Relaxed structures from a DFT study of interstitial C near the interface of Al2O3 on 4H-SiC(0001)

They can include metastable forms and reference structures, such as a clean host or a free molecule. Learned potentials proposed many of the starting structures, and made any amorphous part.

A periodic cell (Al50C76H4O81Si75, charge -1, net moment 1 μB), relaxed in r2SCAN:
286
Lattice="11.0974 0 0 -0.4268 11.0892 0 0.2194 0.2714 24.2736" pbc="T T T"
C 8.166 0.769 0.119
C 10.304 3.039 0.203
C 7.299 3.721 0.215
C 4.267 4.41 0.173
C 6.472 6.633 0.221
C 3.418 7.479 0.221
C 0.422 8.18 0.167
C 5.585 9.605 0.153
C 2.575 10.447 0.248
C 0.039 0.068 0.269
C 5.162 1.49 0.314
C 1.269 5.172 0.289
C 8.667 8.889 0.258
C 2.199 2.301 0.371
C 9.445 5.955 0.419
Si 6.475 0.237 0.804
Si 8.591 2.491 0.792
Si 5.593 3.245 0.846
Si 4.724 6.165 0.762
Si 1.679 6.935 0.751
Si 6.878 8.379 0.794
Si 0.856 9.88 0.844
Si 0.442 1.809 0.882
Si 7.718 5.428 0.905
Si 3.919 9.184 0.859
Si 8.992 10.655 0.862
Si 3.478 1.037 0.978
Si 2.617 4.021 0.995
Si 10.69 4.706 1.027
Si 9.909 7.676 0.984
C 1.707 6.817 2.59
C 6.463 0.273 2.723
C 8.586 2.495 2.721
C 4.72 6.21 2.704
C 6.882 8.42 2.72
C 3.871 9.191 2.714
C 0.914 9.913 2.717
C 3.467 1.03 2.825
C 0.478 1.777 2.772
C 5.592 3.25 2.752
C 2.607 3.981 2.837
C 7.721 5.455 2.789
C 9.875 7.692 2.84
C 9.026 10.639 2.762
C 10.696 4.702 2.858
Si 2.141 8.538 3.187
Si 1.749 0.528 3.413
Si 9.861 1.28 3.394
Si 6.883 2.007 3.365
Si 3.901 2.759 3.432
Si 8.983 4.209 3.425
Si 6.003 4.986 3.387
Si 3.022 5.736 3.394
Si 0.057 6.45 3.432
Si 8.15 7.195 3.407
Si 5.13 7.942 3.369
Si 10.339 9.415 3.428
Si 7.315 10.142 3.379
Si 4.332 10.876 3.407
Si 0.894 3.487 3.454
C 2.044 8.124 4.844
C 1.734 0.654 5.306
C 9.86 1.297 5.302
C 6.896 2.044 5.279
C 3.915 2.742 5.316
C 0.888 3.514 5.336
C 8.975 4.218 5.315
C 6.011 5.002 5.288
C 3.055 5.604 5.298
C -0.024 6.367 5.322
C 8.16 7.213 5.303
C 5.156 7.964 5.295
C 10.334 9.446 5.328
C 7.321 10.159 5.289
C 4.405 10.967 5.298
C 2.33 9.216 5.675
Si 6.501 0.336 5.921
Si 3.482 1.039 5.922
Si 0.456 1.82 5.943
Si 8.573 2.517 5.931
Si 5.612 3.271 5.916
Si 2.624 3.939 5.939
Si 10.67 4.698 5.947
Si 7.721 5.486 5.92
Si 4.718 6.225 5.917
Si 1.709 6.749 5.873
Si 9.89 7.697 5.922
Si 6.881 8.438 5.929
Si 9.02 10.659 5.931
Si 4.048 9.301 6.048
Si 0.852 10.098 6.052
C 6.465 0.313 7.821
C 3.47 1.048 7.819
C 0.473 1.794 7.842
C 8.578 2.53 7.829
C 5.615 3.278 7.811
C 2.617 3.996 7.83
C 10.713 4.739 7.836
C 7.738 5.497 7.81
C 4.75 6.232 7.816
C 1.768 6.967 7.782
C 9.875 7.715 7.808
C 6.887 8.448 7.83
C 9.01 10.674 7.829
C 3.959 9.212 7.926
C 0.878 9.965 7.92
Si 5.184 1.549 8.434
Si 4.328 4.505 8.438
Si 1.335 5.237 8.449
Si 9.445 5.998 8.447
Si 3.476 7.469 8.447
Si 0.483 8.197 8.441
Si 8.149 0.806 8.459
Si 2.192 2.28 8.459
Si 10.286 3.018 8.458
Si 7.316 3.789 8.457
Si 6.463 6.72 8.462
Si 8.593 8.941 8.453
Si 5.643 9.686 8.526
Si 2.622 10.43 8.491
Si 10.704 11.17 8.503
C 5.182 1.565 10.313
C 10.275 3.006 10.343
C 4.332 4.502 10.339
C 9.461 6.017 10.324
C 8.586 8.952 10.338
C 8.127 0.801 10.358
C 2.202 2.293 10.373
C 7.325 3.811 10.378
C 1.335 5.223 10.362
C 6.472 6.717 10.358
C 3.461 7.459 10.361
C 0.494 8.177 10.351
C 5.617 9.679 10.428
C 2.619 10.443 10.395
C 10.719 11.15 10.382
Si 0.481 1.791 10.942
Si 8.559 2.522 10.91
Si 5.624 3.284 10.929
Si 2.629 4.02 10.948
Si 8.995 10.672 10.942
Si 6.419 0.323 11.012
Si 3.493 1.083 10.976
Si 10.698 4.748 10.951
Si 7.794 5.55 11.042
Si 4.765 6.233 10.952
Si 1.76 6.936 10.971
Si 9.87 7.735 10.97
Si 6.891 8.432 11.028
Si 3.891 9.181 10.979
Si 0.91 9.899 10.969
H 0.53 1.77 12.416
H 4.727 6.199 12.445
O 10.6 4.694 12.539
O 6.192 0.405 12.65
O 8.428 2.464 12.573
O 5.609 3.22 12.604
O 2.776 4.038 12.634
O 1.837 6.883 12.641
O 9.761 7.903 12.63
O 6.928 8.275 12.627
O 3.766 9.273 12.638
O 0.886 9.688 12.617
O 9.05 10.739 12.58
O 3.636 1.178 12.657
O 8.028 5.689 12.682
Al 4.248 10.857 13.493
Al 4.018 2.93 13.564
Al 9.34 4.142 13.647
Al 8.138 7.426 13.575
Al 6.899 2.361 13.75
Al 2.006 8.504 13.687
Al 10.172 9.45 13.704
Al 9.567 1.067 13.767
Al 2.549 5.451 13.923
O 10.319 2.651 14.128
O 10.49 11.144 14.415
O 7.969 1.044 14.627
O 5.137 1.972 14.645
O 7.73 3.777 14.601
O 8.711 8.91 14.635
O 2.713 10.169 14.617
O 3.935 4.422 14.731
O 2.875 7.111 14.737
O 0.471 8.771 14.794
O 2.036 1.715 14.887
Al 1.098 11.09 14.89
Al 0.701 2.832 15.043
O 1.264 4.58 14.958
O 9.756 5.256 15.049
O 7.613 6.828 15.247
O 5.151 10.484 15.151
Al 7.932 5.143 15.732
Al 6.69 11.194 15.793
Al 0.131 5.514 15.976
Al 3.822 9.631 16.077
Al 4.743 1.392 16.249
Al 8.139 8.386 16.23
Al 4.443 4.417 16.415
Al 2.84 7.181 16.494
O 10.942 2.403 16.609
O 0.976 6.903 16.642
Al 0.367 8.63 16.619
O 0.58 10.706 16.63
O 6.232 4.402 16.764
O 4.529 8.012 16.828
O 6.399 1.395 16.9
O 2.313 8.903 16.865
O 7.363 10.016 16.902
O 3.468 11.141 17.034
O 4.059 2.796 17.132
O 9.695 8.457 17.16
O 8.883 5.07 17.316
O 3.253 5.55 17.265
Al 0.218 0.981 17.581
O 0.341 4.709 17.63
Al 6.841 2.962 17.7
Al 10.029 3.576 17.732
O 7.277 7.446 17.722
Al 1.912 10.471 17.861
O 8.522 2.639 18.093
Al 5.613 7.773 18.222
O 1.844 1.137 18.373
Al 1.875 5.18 18.405
Al 8.632 6.479 18.364
O 9.643 11.208 18.531
Al 3.294 2.132 18.575
O 0.574 9.066 18.611
Al 7.116 10.303 18.688
O 5.531 9.486 18.878
Al 9.892 9.074 18.983
O 10.654 2.562 19.169
O 2.39 3.573 19.192
Al 9.135 1.451 19.386
O 6.151 3.461 19.36
O 9.819 7.23 19.422
O 2.663 10.044 19.372
O 7.365 0.806 19.538
O 4.604 1.192 19.466
O 5.344 6.457 19.527
O 8.176 9.283 19.612
O 1.685 6.44 19.674
Al 4.297 10.47 19.667
O 8.12 5.503 19.761
Al 1.781 8.414 19.817
Al 6.458 5.119 19.954
Al 1.02 2.813 20.067
Al 5.91 2.048 20.459
O 3.409 8.153 20.538
Al 9.427 6.266 20.923
O 10.203 9.702 20.931
O 1.514 1.357 21.018
O 0.626 4.156 21.116
Al 4.407 6.909 21.094
O 9.609 1.176 21.178
Al 1.475 5.777 21.404
Al 8.515 9.175 21.41
O 4.524 10.334 21.425
Al 11.142 0.267 21.469
O 1.367 9.041 21.504
O 4.414 2.557 21.589
O 3.403 5.467 21.595
O 11.014 6.82 21.731
O 8.289 7.382 21.713
O 7.196 2.329 21.789
O 6.439 5.142 21.787
O 5.755 7.886 21.83
O 7.276 10.366 21.944
O 9.233 4.664 22.003
Al 3.026 9.335 22.007
Al 2.978 1.434 22.107
Al 8.265 0.94 22.384
Al 7.642 3.946 22.528
Al -0.013 8.5 22.52
Al 5.766 9.6 22.472
Al 3.921 4.059 22.619
Al 6.886 6.783 22.573
Al 10.823 4.128 22.699
O 3.55 8.012 23.049
O 2.733 10.949 22.991
O 0.342 0.395 23.118
O 9.36 9.147 23.107
O 2.601 2.794 23.167
O 1.215 5.144 23.152
H 5.358 1.755 23.493
H 9.714 6.275 23.605

A periodic cell (Al50C76H4O81Si75, charge -1, net moment 1 μB), relaxed in r2SCAN:
286
Lattice="11.0974 0 0 -0.4268 11.0892 0 0.2194 0.2714 24.2736" pbc="T T T"
C 8.158 0.798 0.107
C 10.307 3.077 0.201
C 7.296 3.746 0.199
C 4.264 4.438 0.163
C 6.466 6.656 0.21
C 0.418 8.208 0.184
C 8.656 8.918 0.241
C 5.568 9.63 0.155
C 0.037 0.096 0.271
C 5.157 1.518 0.3
C 3.413 7.514 0.259
C 2.57 10.478 0.261
C 2.195 2.337 0.364
C 1.274 5.236 0.359
C 9.44 5.98 0.405
Si 6.466 0.266 0.792
Si 8.588 2.521 0.78
Si 5.59 3.271 0.833
Si 4.722 6.189 0.757
Si 1.686 7.017 0.848
Si 6.871 8.403 0.776
Si 8.981 10.686 0.842
Si 0.439 1.843 0.872
Si 7.713 5.449 0.891
Si 3.909 9.21 0.877
Si 0.85 9.903 0.856
Si 3.474 1.072 0.968
Si 2.62 4.057 0.992
Si 10.685 4.738 1.029
Si 9.89 7.704 0.963
C 6.453 0.3 2.712
C 8.584 2.526 2.713
C 5.589 3.272 2.738
C 4.72 6.227 2.696
C 6.884 8.444 2.696
C 3.881 9.211 2.743
C 0.889 9.942 2.74
C 9.004 10.675 2.739
C 3.46 1.062 2.812
C 0.475 1.814 2.764
C 2.605 4.03 2.837
C 7.717 5.473 2.775
C 1.731 6.976 2.755
C 9.852 7.719 2.809
C 10.7 4.739 2.852
Si 5.165 7.952 3.349
Si 1.74 0.571 3.402
Si 9.854 1.31 3.386
Si 6.879 2.031 3.359
Si 3.901 2.792 3.43
Si 8.986 4.24 3.426
Si 6.005 4.997 3.385
Si 3.033 5.765 3.411
Si 0.02 6.482 3.414
Si 8.136 7.21 3.393
Si 2.172 8.722 3.364
Si 10.281 9.448 3.4
Si 7.3 10.166 3.368
Si 4.329 10.91 3.406
Si 0.896 3.522 3.451
C 2.175 8.745 5.227
C 1.747 0.581 5.286
C 9.862 1.311 5.285
C 6.877 2.033 5.268
C 3.898 2.78 5.31
C 0.905 3.527 5.324
C 9.01 4.253 5.314
C 6.014 4.997 5.281
C 3.027 5.758 5.316
C -0.001 6.483 5.261
C 8.128 7.219 5.281
C 5.159 7.952 5.259
C 10.283 9.452 5.288
C 7.298 10.166 5.269
C 4.318 10.899 5.295
Si 1.706 7.025 5.802
Si 6.45 0.307 5.91
Si 3.465 1.044 5.923
Si 0.471 1.804 5.934
Si 8.576 2.533 5.925
Si 5.609 3.273 5.923
Si 2.613 4.014 5.948
Si 10.731 4.768 5.95
Si 7.729 5.49 5.925
Si 4.749 6.237 5.936
Si 9.831 7.723 5.912
Si 6.855 8.448 5.919
Si 3.875 9.164 5.929
Si 0.894 9.951 5.914
Si 9 10.676 5.915
C 1.429 7.281 7.532
C 6.446 0.3 7.794
C 3.48 1.001 7.803
C 0.475 1.819 7.816
C 8.582 2.534 7.812
C 5.628 3.263 7.81
C 2.66 3.917 7.818
C 10.773 4.772 7.841
C 7.787 5.484 7.806
C 4.854 6.193 7.811
C 9.753 7.751 7.785
C 6.837 8.452 7.809
C 3.873 9.128 7.839
C 0.872 10.02 7.795
C 8.992 10.685 7.8
Si 11.129 0.109 8.436
Si 8.138 0.808 8.437
Si 5.181 1.536 8.425
Si 2.217 2.225 8.443
Si 10.29 3.036 8.445
Si 0.302 8.35 8.408
Si 8.521 8.964 8.441
Si 7.327 3.785 8.458
Si 4.347 4.491 8.456
Si 9.478 6.009 8.46
Si 6.522 6.699 8.462
Si 5.58 9.676 8.472
Si 2.602 10.38 8.466
Si 1.4 5.029 8.622
C 2.085 6.666 8.647
Si 3.699 7.397 8.634
C 8.13 0.795 10.332
C 5.185 1.549 10.298
C 2.219 2.239 10.35
C 10.271 2.987 10.327
C 9.493 6 10.336
C 6.519 6.7 10.35
C 0.445 8.213 10.296
C 8.57 8.949 10.318
C 10.728 11.136 10.321
C 7.334 3.8 10.379
C 4.338 4.489 10.359
C 5.615 9.69 10.386
C 2.627 10.394 10.372
C 1.313 5.055 10.502
C 3.648 7.469 10.521
Si 1.81 6.898 10.668
Si 0.485 1.768 10.905
Si 8.566 2.507 10.898
Si 5.628 3.266 10.928
Si 0.906 9.88 10.947
Si 9.004 10.662 10.905
Si 6.429 0.322 10.988
Si 3.497 1.038 10.956
Si 2.642 3.947 10.989
Si 10.693 4.702 11.01
Si 7.82 5.546 11.043
Si 4.851 6.195 11.045
Si 9.873 7.734 10.958
Si 6.886 8.431 11.004
Si 3.937 9.185 11.035
H 0.518 1.735 12.382
H 4.896 6.047 12.529
O 1.865 6.865 12.529
O 9.072 10.73 12.543
O 6.226 0.444 12.637
O 3.632 1.159 12.631
O 8.44 2.434 12.565
O 5.615 3.182 12.605
O 10.51 4.646 12.583
O 9.741 7.897 12.615
O 6.907 8.298 12.607
O 0.887 9.681 12.597
O 2.796 3.963 12.66
O 7.985 5.709 12.681
O 3.811 9.344 12.67
Al 4.257 10.909 13.517
Al 4.021 2.91 13.57
Al 8.108 7.419 13.551
Al 1.974 8.42 13.604
Al 6.897 2.28 13.701
Al 9.31 4.051 13.689
Al 10.171 9.416 13.682
Al 9.573 1.018 13.759
Al 2.526 5.456 13.843
O 10.316 2.59 14.155
O 10.492 11.099 14.409
O 7.975 1.002 14.618
O 5.095 1.876 14.622
O 7.698 3.725 14.6
O 8.695 8.905 14.617
O 2.71 10.182 14.627
O 3.936 4.402 14.726
O 2.853 7.086 14.702
O 0.463 8.714 14.756
O 2.026 1.695 14.892
O 1.258 4.566 14.93
Al 1.109 11.068 14.853
Al 0.704 2.819 15.046
O 9.734 5.18 15.083
O 7.619 6.811 15.242
O 5.164 10.452 15.154
Al 7.908 5.115 15.723
Al 6.686 11.174 15.792
Al 0.131 5.492 15.951
Al 3.808 9.613 16.044
Al 8.142 8.376 16.213
Al 4.724 1.366 16.256
Al 4.422 4.404 16.405
Al 2.83 7.158 16.459
O 10.955 2.397 16.634
O 0.968 6.881 16.629
Al 0.369 8.611 16.576
O 0.582 10.663 16.601
O 6.211 4.392 16.754
O 4.524 7.995 16.8
O 6.386 1.384 16.892
O 2.305 8.874 16.851
O 7.37 10.011 16.908
O 3.475 11.107 17.048
O 4.041 2.778 17.127
O 9.699 8.457 17.143
O 8.834 5.046 17.332
O 3.24 5.54 17.259
Al 0.227 0.932 17.527
O 0.317 4.712 17.62
Al 6.838 2.954 17.674
Al 10.013 3.573 17.733
O 7.278 7.448 17.715
Al 1.91 10.437 17.847
O 8.513 2.605 18.059
Al 5.61 7.775 18.186
O 1.828 1.104 18.356
Al 1.85 5.189 18.387
Al 8.622 6.469 18.355
O 9.656 11.232 18.532
Al 3.256 2.125 18.565
O 0.571 9.067 18.613
Al 7.108 10.306 18.683
O 5.527 9.478 18.877
Al 9.892 9.066 18.96
O 10.594 2.648 19.239
O 2.354 3.57 19.181
O 6.155 3.46 19.346
Al 9.137 1.465 19.381
O 9.809 7.233 19.409
O 2.671 10.016 19.358
O 7.352 0.808 19.547
O 4.582 1.199 19.467
O 5.343 6.457 19.502
O 8.182 9.3 19.605
Al 4.292 10.479 19.648
O 1.677 6.445 19.669
O 8.114 5.516 19.772
Al 1.772 8.42 19.819
Al 6.456 5.115 19.934
Al 0.989 2.851 20.091
Al 5.909 2.048 20.44
O 3.377 8.134 20.581
Al 9.421 6.288 20.915
O 10.203 9.703 20.937
O 1.505 1.379 21.016
Al 4.418 6.897 21.048
O 9.602 1.16 21.183
O 0.67 4.19 21.174
Al 1.496 5.82 21.413
Al 8.512 9.193 21.398
O 4.51 10.334 21.414
Al 11.144 0.271 21.467
O 1.362 9.082 21.508
O 4.413 2.567 21.59
O 3.413 5.477 21.587
O 11.01 6.848 21.722
O 8.278 7.403 21.71
O 7.195 2.344 21.779
O 6.429 5.15 21.775
O 5.725 7.886 21.834
O 9.24 4.693 22.004
Al 3.02 9.342 22.016
O 7.262 10.366 21.952
Al 2.969 1.455 22.105
Al 8.251 0.949 22.369
Al 7.646 3.961 22.509
Al -0.015 8.528 22.511
Al 5.746 9.606 22.467
Al 3.93 4.073 22.606
Al 6.875 6.791 22.559
Al 10.836 4.205 22.719
O 2.744 10.973 23.006
O 0.374 0.392 23.119
O 3.518 8.049 23.101
O 9.358 9.17 23.1
O 2.592 2.829 23.161
O 1.222 5.262 23.203
H 5.352 1.781 23.48
H 9.705 6.295 23.591

A periodic cell (Al50C76H4O81Si75, charge -1, net moment 1 μB), relaxed in r2SCAN:
286
Lattice="11.0974 0 0 -0.4268 11.0892 0 0.2194 0.2714 24.2736" pbc="T T T"
C 8.169 0.785 0.115
C 0.421 8.19 0.133
C 5.607 9.621 0.12
C 0.031 0.097 0.241
C 10.305 3.055 0.211
C 7.301 3.732 0.217
C 4.272 4.42 0.169
C 6.478 6.643 0.214
C 3.428 7.487 0.177
C 8.674 8.902 0.25
C 2.579 10.46 0.212
C 5.165 1.501 0.307
C 1.272 5.178 0.263
C 2.202 2.315 0.368
C 9.449 5.966 0.417
Si 1.684 6.941 0.694
Si 6.48 0.252 0.794
Si 8.594 2.505 0.796
Si 5.596 3.255 0.846
Si 4.73 6.176 0.75
Si 6.888 8.389 0.781
Si 3.943 9.195 0.795
Si 0.841 9.902 0.781
Si 0.444 1.827 0.884
Si 7.723 5.438 0.904
Si 8.992 10.671 0.855
Si 3.479 1.049 0.964
Si 2.621 4.038 0.991
Si 10.697 4.723 1.027
Si 9.915 7.687 0.973
C 1.72 6.849 2.527
C 3.912 9.21 2.643
C 0.883 9.948 2.648
C 6.463 0.283 2.718
C 8.59 2.51 2.727
C 4.721 6.223 2.696
C 6.895 8.431 2.708
C 3.465 1.039 2.813
C 0.483 1.792 2.776
C 5.592 3.26 2.751
C 2.609 4.007 2.838
C 7.725 5.466 2.788
C 9.888 7.702 2.833
C 9.022 10.655 2.755
C 10.712 4.727 2.863
Si 2.164 8.626 2.988
Si 1.748 0.532 3.401
Si 9.863 1.292 3.397
Si 6.883 2.017 3.367
Si 3.899 2.775 3.434
Si 8.995 4.227 3.431
Si 6.005 4.995 3.39
Si 3.015 5.769 3.4
Si 0.089 6.476 3.439
Si 8.16 7.203 3.407
Si 5.152 7.951 3.351
Si 10.325 9.431 3.413
Si 7.315 10.151 3.378
Si 4.33 10.883 3.393
Si 0.902 3.502 3.461
C 2.068 8.168 4.622
C 1.747 0.56 5.303
C 9.865 1.296 5.301
C 6.881 2.027 5.28
C 3.898 2.756 5.32
C 0.904 3.505 5.341
C 9 4.235 5.32
C 6.016 5 5.291
C 3.046 5.698 5.32
C 0.037 6.442 5.343
C 8.157 7.215 5.304
C 5.151 7.965 5.284
C 10.333 9.441 5.319
C 7.317 10.158 5.285
C 4.341 10.899 5.293
Si 6.467 0.303 5.917
Si 3.468 1.028 5.926
Si 0.474 1.786 5.943
Si 8.577 2.518 5.932
Si 5.605 3.269 5.921
Si 7.727 5.487 5.925
Si 4.728 6.229 5.929
Si 9.886 7.702 5.934
Si 6.871 8.439 5.928
C 2.221 8.81 5.873
Si 9.024 10.656 5.93
Si 2.621 3.995 5.951
Si 10.711 4.737 5.958
Si 1.765 6.959 5.955
Si 3.955 9.228 6.072
Si 0.888 9.989 6.081
C 6.453 0.299 7.816
C 3.467 1.037 7.821
C 0.477 1.778 7.839
C 8.574 2.521 7.827
C 5.611 3.271 7.815
C 2.615 3.99 7.843
C 10.716 4.729 7.847
C 7.738 5.492 7.815
C 4.748 6.229 7.829
C 9.876 7.709 7.82
C 6.88 8.442 7.831
C 9.01 10.664 7.827
C 1.753 6.901 7.901
C 3.945 9.196 7.947
C 0.879 9.947 7.945
Si 5.179 1.541 8.435
Si 4.324 4.499 8.448
Si 8.143 0.795 8.452
Si 2.194 2.271 8.461
Si 10.285 3.006 8.454
Si 7.313 3.782 8.459
Si 1.329 5.206 8.502
Si 9.446 5.989 8.455
Si 6.46 6.713 8.469
Si 3.459 7.445 8.489
Si 0.488 8.168 8.483
Si 8.59 8.932 8.457
Si 5.63 9.674 8.53
Si 2.618 10.419 8.506
Si 10.706 11.156 8.507
C 5.179 1.553 10.315
C 10.271 2.991 10.342
C 9.46 6.003 10.334
C 8.581 8.94 10.344
C 8.122 0.788 10.354
C 2.201 2.275 10.377
C 7.322 3.801 10.38
C 4.327 4.49 10.35
C 1.327 5.189 10.409
C 6.47 6.707 10.366
C 3.462 7.443 10.4
C 0.487 8.163 10.388
C 5.61 9.667 10.434
C 2.616 10.429 10.411
C 10.716 11.136 10.387
Si 0.477 1.777 10.943
Si 8.555 2.509 10.909
Si 5.621 3.273 10.932
Si 8.991 10.661 10.944
Si 6.415 0.312 11.013
Si 3.49 1.069 10.983
Si 2.625 3.998 10.967
Si 10.691 4.728 10.968
Si 7.79 5.54 11.048
Si 4.767 6.217 10.973
Si 1.754 6.912 10.993
Si 9.864 7.722 10.985
Si 6.886 8.423 11.034
Si 3.888 9.167 10.998
Si 0.905 9.888 10.987
H 0.526 1.759 12.418
H 4.744 6.171 12.467
O 8.424 2.45 12.573
O 5.609 3.207 12.607
O 10.578 4.679 12.553
O 9.75 7.892 12.644
O 6.918 8.271 12.633
O 0.886 9.689 12.638
O 9.046 10.73 12.582
O 6.194 0.401 12.653
O 3.636 1.167 12.663
O 2.78 4.017 12.65
O 8.013 5.684 12.689
O 1.835 6.865 12.667
O 3.766 9.268 12.657
Al 4.249 10.854 13.5
Al 4.019 2.922 13.57
Al 8.127 7.419 13.58
Al 6.897 2.345 13.746
Al 9.329 4.123 13.658
Al 2.01 8.496 13.7
Al 10.167 9.438 13.714
Al 9.564 1.055 13.768
Al 2.555 5.449 13.928
O 10.315 2.637 14.13
O 10.484 11.132 14.424
O 7.968 1.035 14.629
O 5.134 1.959 14.647
O 7.724 3.764 14.606
O 8.702 8.907 14.64
O 2.711 10.164 14.631
O 3.941 4.42 14.735
O 2.885 7.11 14.748
O 0.468 8.755 14.803
O 2.032 1.709 14.886
Al 1.096 11.084 14.884
Al 0.699 2.829 15.038
O 1.266 4.577 14.959
O 9.752 5.239 15.06
O 5.151 10.478 15.157
O 7.611 6.821 15.254
Al 7.925 5.134 15.737
Al 6.69 11.188 15.795
Al 0.134 5.512 15.974
Al 3.824 9.626 16.083
Al 8.136 8.381 16.233
Al 4.743 1.386 16.253
Al 4.446 4.417 16.417
Al 2.847 7.178 16.501
O 10.941 2.404 16.604
Al 0.371 8.624 16.624
O 0.583 10.701 16.628
O 0.984 6.895 16.651
O 6.233 4.403 16.764
O 4.533 8.011 16.833
O 6.398 1.391 16.902
O 2.317 8.899 16.882
O 7.367 10.014 16.906
O 3.474 11.136 17.046
O 4.062 2.795 17.13
O 9.695 8.451 17.159
O 8.874 5.067 17.323
O 3.259 5.548 17.268
Al 0.217 0.979 17.568
O 0.336 4.708 17.629
Al 6.839 2.96 17.695
Al 10.025 3.576 17.722
O 7.277 7.447 17.728
Al 1.911 10.476 17.862
O 8.519 2.634 18.078
Al 5.612 7.774 18.23
O 1.841 1.147 18.362
Al 1.87 5.186 18.395
Al 8.63 6.477 18.365
O 9.646 11.208 18.527
Al 3.29 2.14 18.57
O 0.573 9.063 18.608
Al 7.117 10.305 18.687
O 5.532 9.492 18.875
Al 9.892 9.069 18.973
O 10.647 2.567 19.16
O 2.388 3.581 19.186
Al 9.132 1.455 19.372
O 6.155 3.465 19.357
O 9.819 7.229 19.422
O 2.649 10.069 19.387
O 7.361 0.811 19.533
O 4.601 1.203 19.463
O 5.345 6.457 19.531
O 8.182 9.288 19.611
Al 4.294 10.481 19.649
O 1.684 6.443 19.669
O 8.119 5.506 19.767
Al 1.786 8.408 19.801
Al 1.014 2.82 20.049
Al 6.456 5.121 19.955
Al 5.914 2.052 20.453
O 3.43 8.166 20.497
Al 9.427 6.262 20.92
O 10.215 9.704 20.934
O 1.515 1.368 21
O 0.615 4.157 21.104
Al 4.406 6.924 21.101
O 9.604 1.185 21.158
Al 11.137 0.283 21.448
Al 1.47 5.773 21.394
Al 8.523 9.182 21.405
O 4.534 10.347 21.409
O 1.377 9.014 21.491
O 4.415 2.573 21.581
O 3.4 5.479 21.593
O 11.012 6.812 21.726
O 8.302 7.389 21.716
O 7.194 2.336 21.788
O 6.439 5.148 21.789
O 5.774 7.899 21.813
O 7.29 10.381 21.928
O 9.231 4.662 22.004
Al 3.033 9.348 21.967
Al 2.977 1.455 22.085
Al 8.273 0.953 22.376
Al 5.782 9.613 22.443
Al 7.639 3.951 22.529
Al -0.018 8.498 22.492
Al 3.924 4.071 22.613
Al 6.894 6.79 22.566
Al 10.82 4.121 22.693
O 3.571 8.016 23
O 2.719 10.962 22.956
O 0.299 0.476 23.097
O 1.215 5.127 23.136
O 9.363 9.165 23.101
O 2.606 2.802 23.164
H 5.362 1.77 23.487
H 9.72 6.277 23.602
